Formula; Symmetry; Theory; Remark; Enthalpy of formation [eV atom⁻¹]
ordered AlP₀.₁₂₅As₀.₈₇₅; Cm, No. 8; DFT (r2SCAN); -; -0.6
BaCd2Sb2; P-3m1; DFT-PBE; -; -0.5
ordered Hf₀.₅Zr₀.₅In; P2₁/m, No. 11; DFT (LDA); doubtful: it includes the strain energy of another functional's geometry; -0.2
Ca₂HfRuO₆; I4/m, No. 87; MACE-MPA-0 (machine-learned potential); -; -2.7